{"formula": "rhombohedral CoZnGa₃", "sg": "R-3m", "xc": "r2SCAN", "total magnetic moment per atom [Bohr magnetons per atom]": 0.18}
{"formula": "cubic BaLaTi₂O₆", "sg": "Fm-3m", "xc": "r2SCAN", "remark": "the magnetic order is undecided", "total magnetic moment per atom [Bohr magnetons per atom]": 0.03}
{"formula": "tetragonal ZnV₂O₆", "sg": "I4/mmm", "xc": "PBE", "formation energy from the elements [eV per atom]": -2.18}
{"formula": "tetragonal LaRuRhP₂", "sg": "P4/nmm", "xc": "r2SCAN", "formation energy from the elements [eV per atom]": -1.16}